LaIrSbO in P4/nmm, neutral Ir-on-La antisite, 32-atom cell, from the pure elements by DFT-PBEsol → defect formation enthalpy ΔH$_{f}$ 6.69 eV
MgPb$_{2}$Sn$_{2}$Se$_{5}$ in #44, neutral Se-on-Pb antisite defect (site 2 of 2), vs. pure elements, 30 atoms/cell by DFT (LDA) (remark: doubtful: it includes the strain energy of another functional's geometry) → defect formation enthalpy ΔH$_{f}$ 1.94 eV
CdZn$_{7}$S$_{7}$Se in #156, neutral missing S atom (site 4 of 7), vs. pure elements, 48 atoms/cell by mBEEF (remark: doubtful: it includes the strain energy of another functional's geometry) → defect formation enthalpy ΔH$_{f}$ 4.23 eV
MgCu$_{5}$ in #216, neutral Mg-on-Cu antisite defect (6-fold site), in the copper-rich limit, using a cell of 48 atoms by SOGGA (remark: doubtful: it includes the strain energy of another functional's geometry) → defect formation enthalpy ΔH$_{f}$ 0.28 eV
BaPdP in #187, neutral Pd-on-P antisite defect, vs. pure elements, 24 atoms/cell by DFT-PBEsol → defect formation enthalpy ΔH$_{f}$ 1.92 eV
YSb4Te7 in P-3m1, neutral H interstitial, 36-atom cell, from the pure elements by r2SCAN+D3(BJ) → defect formation enthalpy ΔH$_{f}$ -0.01 eV
BaSrCaFeO$_{6}$ in #216, neutral interstitial H, vs. pure elements, 30 atoms/cell by BEEF-vdW (remark: doubtful: it includes the strain energy of another functional's geometry) → defect formation enthalpy ΔH$_{f}$ -1.46 eV
AlVO$_{4}$ in #13, neutral missing O atom (next to 2 Al and 1 V), vs. pure elements, 24 atoms/cell by DFT-r2SCAN → defect formation enthalpy ΔH$_{f}$ 3.92 eV
Hf$_{3}$N in #182, neutral interstitial Ne, in the hafnium-rich limit, using a cell of 24 atoms by revTPSS (remark: doubtful: it includes the strain energy of another functional's geometry) → defect formation enthalpy ΔH$_{f}$ 4.81 eV
Ni$_{3}$In$_{2}$Bi in #187, neutral Ni-on-Bi antisite defect, vs. pure elements, 36 atoms/cell by DFT-r2SCAN → defect formation enthalpy ΔH$_{f}$ 0.72 eV
NbMo$_{2}$Se$_{6}$, neutral missing Se atom (next to 1 Mo and 2 Nb) in a sheet, vs. pure elements, 27 atoms/cell by r2SCAN+D3(BJ) (remark: doubtful: it includes the strain energy of another functional's geometry) → defect formation enthalpy ΔH$_{f}$ 2.96 eV
SrPb3Ti4O12 in Amm2, neutral O interstitial, 40-atom cell, from the pure elements by DFT-PBEsol → defect formation enthalpy ΔH$_{f}$ 1.43 eV